Formula	Space group	System	Theory	Remark	Result
hexagonal elemental ruthenium (Ru)	P6_3/mmc	Pd replacing Ru at the peak of the γ-surface path for a 1/3[-12-10] displacement on (10-10)	DFT (r2SCAN)	-	Bader charge of Pd (on the site nearest the fault plane) -0.27 e; distance from Pd to its nearest atom (on the site nearest the fault plane) 2.576 Å; Bader charge of Pd (far from the fault) -0.28 e; distance from Pd to its nearest atom (far from the fault) 2.67 Å; relaxation volume (far from the fault) 1.2 Å³
a rearranged form of amorphous HfO2 with F, after adsorbing 1.7 HF per nm²	-	1.20 nm² cell	HSE06//r²SCAN+rVV10	a rebuilt layer, which a real surface needn't reach; one patch of a glass that a learned potential made	highest occupied level of the slab's upper half (relative to vacuum) -7.77 eV; lowest unoccupied level of the slab's upper half (relative to vacuum) -2.31 eV